bare W(110) slab, reaction [C7H18NSi]* + Hf(NMe2)4 → NMe2* + [C7H18NSi]Hf(NMe2)3* (Hf(NMe2)4 = tetrakis(dimethylamido)hafnium) at a full inhibitor layer of (diethylamino)trimethylsilane (bound by SiMe3(NEt2) → SiC7H18N* + ½ H2; 2.0 per nm²), A = 1.48 nm² per cell by optB88-vdW//r2SCAN+rVV10 (remark: not checked against measurements) -> reaction energy (from the separated reactants to the adsorbed products) -0.06 eV
second intermediate in the aqueous cleavage of the Si-N bond of Si(NH2)2(OH)-NHSiH3 (a cluster model of silicon nitride) by two HF, 3 further explicit waters, etchant at 1 mol/L, its parts already together, associative path; at this point: adduct by B3LYP-D4/C-PCM -> Si-N distance (bond to the leaving group) 1.716 Å, Si-F distance (new bond) 1.709 Å, angle between the new bond and the bond to the leaving group 92 degrees
a-InGaZnO (In:Ga:Zn = 1:4:1), In atom (neighbours O at 2.01, 2.11, 2.11, 2.14 and 2.24 Å; nearest metal Zn at 3.17 Å; 2.41 Å from the defect) at interstitial H (charge +1; as a hydroxyl; nearest metals In at 2.4 Å, Ga at 2.5 Å, Ga at 2.6 Å, Ga at 2.8 Å and Ga at 3.0 Å) by r2SCAN ΔSCF (remark: not checked against measurements; a learned potential made the glass; without the cell's charged background, about 0.2 eV higher per unit of positive charge) -> core-level In 3d binding-energy shift (relative to its element's mean in the defect-free film) 0.25 eV
bare Mo(110), bis(acetylacetonato)dioxomolybdenum adsorbed on a full inhibitor layer of butanethiol (bound by BuSH → C4H9S* + ½ H2; 5.9 per nm²), 1.54 nm² cell by r2SCAN+rVV10 -> shortest distance from the molecule's O to an inhibitor's H 2.29 Å, height of the precursor's Mo above the undisturbed layer's top heavy atom 2.8 Å, net Bader charge of the adsorbed molecule -0.27 e
Sn-doped GaAs (F-43m, 8.1×10²⁰ cm⁻³, 3.7% of Ga sites substituted), neutral dopants in a periodic supercell, undoped r2SCAN lattice parameters, without SOC by TASK on r2SCAN geometries (remark: not checked against measurements; the sampled k-points may miss some valleys) -> Fermi level above the conduction band edge (undoped host with as many electrons in jellium) 0.686 eV
a Si dangling bond (backed by three N) with P in place of the Si near the interface of Si3N4 on the polar faces of GaN, 1.0 Å into the amorphous Si3N4 from interface 2, the N face, (000-1), of GaN against Si3N4 by r2SCAN meta-GGA (remark: one site in one model; a metastable level in HSE06; the glass itself may hold the carrier; the same calculation in HSE06 missed its lab check) -> transition level above valence band of GaN (+1/0) 0.89 eV
aqueous cleavage of the Ge-Ge bond of GeH2(GeH3)-GeH3 (a cluster model of germanium) by water (helped by F⁻), 3 more waters included explicitly, 1 mol dm⁻³ etchant, proceeds directly with no adduct by PBE0-D3(BJ)/SMD//B3LYP-D4 (remark: this method missed its lab check; no saddle was found, so a constrained structure stands in for it) -> Gibbs energy of the first transition state relative to the separated reactants (Ge-O forms, Ge-Ge breaks and H transfer, 25 °C) 148.5 kJ/mol
amorphous phase of InGaZnO4 (270 K/ps quench), O atom (bonded to 3 In and 1 Zn; 3.21 Å from the defect) at interstitial H (charge +1; as a hydroxyl; nearest metals In at 2.6 Å, In at 2.7 Å, In at 2.8 Å, Ga at 2.8 Å and Zn at 2.9 Å) by r2SCAN meta-GGA (remark: such values missed their lab check; a learned potential made the glass; includes a lasting rearrangement of the glass) -> quadrupole coupling C_Q of ¹⁷O 2.54 MHz, field-gradient asymmetry η 0.66